{"compound": "substitutional Cl at the O site in amorphous InGaZnO₄", "system": "mean across sites", "method": "HISS", "remark": "a learned potential made the glass; not checked against measurements", "ΔE_rxn of O vacancy filling (½Cl₂ reference, charge 0 → +1, EF = EC, negative when favored) [eV]": -1.75, "ΔE_rxn of O vacancy filling (½Cl₂ reference, charge +2 → +1, EF = EC, negative when favored) [eV]": -2.48}